| Compound | Space group | System | Functional | Length of the most stretched Ru–Al bond at 0% shear strain [Å] | Length of the most stretched Ru–Al bond at 1.4% shear strain [Å] | Length of the most stretched Ru–Al bond at 3.5% shear strain [Å] | Length of the most stretched Ru–Al bond at 7% shear strain [Å] | Length of the most stretched Ru–Al bond at 10.5% shear strain [Å] | Length of the most stretched Ru–Al bond at 14% shear strain [Å] |
|---|---|---|---|---|---|---|---|---|---|
| RuAl (ruthenium monoaluminide) | Pm-3m, No. 221 | in shear on (001) along [100], other stresses relaxed | r2SCAN | 2.582 | 2.594 | 2.613 | 2.646 | 2.681 | 2.718 |